Crystal & Space group & System & Theory & Result \\
\hline
BaTi$_{2}$SnO$_{6}$ & R3m & - & r2SCAN meta-GGA & static dielectric constant ε$_{0}$ 111 \\
LaTaON$_{2}$ & Cc & - & r2SCAN meta-GGA & ε$_{∞}$ 8.83; lowest optical phonon frequency 74 cm⁻¹; highest zone-centre phonon wavenumber with the longitudinal-optical (LO) correction 970 cm⁻¹; greatest of the three principal refractive indices 3.18; maximum principal value of the tantalum Born effective charge tensor 9.42 e \\
Li$_{3}$BaCu$_{2}$Si$_{2}$ & R$\bar{3}$m & wavelength: 633, thickness: 10 & r2SCAN meta-GGA & a* (redness/greenness) -14; yellowness (b*) 23; C* value in CIELAB colour space 27; solar absorptance α$_{s}$ (flat surface) 48 %; visible light transmittance of a film 10 nm thick 46 %; hyperbolic bandwidth 0.61 eV \\
K$_{2}$SiH$_{2}$F$_{4}$ & Imm2 & - & r2SCAN+rVV10 & magnetic moment per atom 0.0 Bohr magnetons per atom \\
BaYbCdSb2 & Cmc21 & - & r2SCAN+rVV10 & highest zone-centre vibrational wavenumber excluding the longitudinal-optical (LO) shift 154 cm⁻¹; lowest optical phonon frequency 47 cm⁻¹; frequency ω for in-phase motion of barium and its periodic copies 78 cm⁻¹ \\
Ba$_{2}$AcAu$_{3}$Si$_{3}$ & P3m1 & - & r2SCAN+rVV10 & lowest zone-center optical phonon frequency 38 cm⁻¹; highest zone-centre vibrational wavenumber excluding the longitudinal-optical (LO) shift 272 cm⁻¹ \\
Y2Ti3MoO12 & P-1 & - & r2SCAN meta-GGA & V/N 12 Å³/atom \\
CaAs2O6 & P-31m & - & r2SCAN meta-GGA & theoretical density 4.59 g/cm3; ΔE vs. competing phases -73 meV/atom; cohesive energy (E$_{coh}$) 4.70 eV atom⁻¹ \\